Computed values

| Crystal | Case | Method | Remark | O 1s BE shift (initial state only) vs. mean O BE of the defect-free film [eV] | O 1s BE shift (initial state only, same atom, defective minus pristine) [eV] |
|---|---|---|---|---|---|
| InGaZnO4 in a low-density amorphous state at 4.75 g/cm³ | O atom (bonded to 3 In; 2.87 Å from the defect) at interstitial H (charge -1; as a hydroxyl; nearest metals In at 2.5 Å, Zn at 2.5 Å, In at 2.8 Å, Ga at 2.9 Å and In at 3.0 Å) | r2SCAN | not checked against measurements; a learned potential made the glass; metals trap two of the electrons, and in HSE06 such forms are almost never as stable as charge +1; without the cell's charged background, about 0.2 eV higher per unit of positive charge; with the core hole its sign may differ | -0.53 | -0.46 |